Computed values

crystal  symmetry  case  functional  remark  result
Mg2Co3As  R-3m  -  SevenNet-0 (machine-learned potential)  -  modulus of rigidity (Hill average) 44.82 GPa; Hill-averaged Young's modulus 119.7 GPa; elastic stiffness coefficient c11 169.2 GPa; elastic stiffness coefficient c12 74.59 GPa; elastic stiffness coefficient c13 100.8 GPa; elastic stiffness coefficient c33 213.2 GPa
2H-VS2  P63/mmc  -  LDA  doubtful  volume per atom 16 Å³/atom
Rb2BiSbO4  C2  +3% uniaxial strain along [100]  PBEsol  -  low-frequency dielectric constant 11
Sn3Pb3Si2  P3m1  +0.5% biaxial strain parallel to (0001)  PET-OMat-S (machine-learned potential)  -  volume per atom 35 Å³/atom
Pb2SnSe2Te  P-3m1  +3% biaxial strain parallel to (10-10)  r2SCAN+SOC  -  volume per atom 31 Å³/atom
WSi2C3  P3m1  -  MS2  -  density of electronic states g(E) within roughly 0.2 eV on either side of the Fermi level 0.257 states/eV per atom
ordered Cs2AuSb0.5As0.5  Amm2  -  PBEsol  -  transverse wave speed cT in a polycrystalline solid 0.949 km/s; Debye temperature from elastic constants 94.67 K
ordered Cs0.25Rb0.25K0.5I  P2/m  -  PET-OMat-S+D3(BJ) (machine-learned potential)  -  incompressibility 12 GPa
NaO  C2/m  -  r²SCAN  -  calculated Eg^dir 2.786 eV
Ag4AuSn  C2  -  WC  doubtful: it includes the strain energy of another functional's geometry  mixing energy relative to Au5Sn and Ag5Sn in the R32 structure -23.53 meV/atom
CuHg2InTe4  Cm  +2.4% biaxial strain parallel to (010)  MACE-MPA-0 (machine-learned potential)  -  lowest optical phonon frequency at Γ (imaginary shown as negative) 20.80 cm-1
Li2SnSe3  Imm2  -  B3LYP  -  calculated Eg^dir 2.172 eV; modulus of rigidity (Hill average) 13.29 GPa; Hill-averaged Young's modulus 34.05 GPa; νH 0.282; longitudinal sound velocity vl (polycrystalline) 3.381 km/s; transverse wave speed cT in a polycrystalline solid 1.864 km/s